First-principles data

crystal & space group & theory & result \\
\hline
K$_{2}$BaBr$_{6}$ & #2 & hybrid DFT (HSE06) & calculated minimum direct band gap 3.07 eV; calculated band gap with SOC 3.02 eV \\
La$_{4}$Cu$_{3}$Sb$_{8}$ & #121 & r²SCAN+rVV10 & ε′(633 nm) 6.0; ε″(633 nm) 12 \\
PuBr$_{3}$F & #1 & r²SCAN+rVV10 & net magnetic moment μ 0.8 μB per atom \\
ordered GeI$_{0.5}$Br$_{1.5}$ & #12 & r²SCAN+rVV10 & electron effective mass parallel to the layers 0.31 m_0; electron DOS effective mass 0.57 m_0; effective density of states in the conduction band at room temperature 1.1e+19 cm⁻³; gap to the next-higher conduction band 0.49 eV; hole effective mass m$_{h}$* 1.7 m_0; effective hole mass in the layer plane 1.6 m_0 \\
VPt$_{2}$Al$_{4}$ & #166 & DFT (r2SCAN) & resistivity–mean free path product along the worst axis 22.9 ×10⁻¹⁶ Ω m²; charge-current spin polarization P$_{j}$ -11 % \\
ZrAu$_{5}$ & #12 & DFT (r2SCAN) & DOS at E$_{F}$ with SOC 0.44 per eV per atom \\
Pr$_{2}$Zn$_{5}$Pb & #63 & DFT (r2SCAN) & R(450 nm) 57 %; R(550 nm) 51 %; R(633 nm) 50 %; R(650 nm) 51 % \\
Sc$_{2}$Rh$_{5}$AlB$_{2}$ & #127 & DFT (r2SCAN) & resistivity–mean free path product along the worst axis 40.9 ×10⁻¹⁶ Ω m² \\
Nb2V4W3 & P-3m1 & DFT (r2SCAN) & average QTAIM atomic volume of Nb 15.5 Å3; average QTAIM atomic volume of V 11.3 Å3; average QTAIM atomic volume of W 20.0 Å3 \\
Cu2ZnGeSe4 & I-4 & r²SCAN shifted to the HSE06 gap & refractive index in the long-wavelength limit 3.09; ε$_{inf}$ 9.53; RI at 589 nm 4.03; long-wavelength birefringence 0.002; optical anisotropy Δn (589 nm) 0.419; photon energy hν at the 1 per micron onset of direct absorption 1.12 eV \\
RbFe2Cl8 & C2/m & r²SCAN+U+rVV10 & N(E$_{F}$) 0.11 per eV per atom \\
Nb$_{2}$Rh$_{9}$Zn & #123 & DFT (r2SCAN) & color coordinate L* 84; CIELAB a* 2; b* -2; colour coordinate C* (CIELAB) 3 \\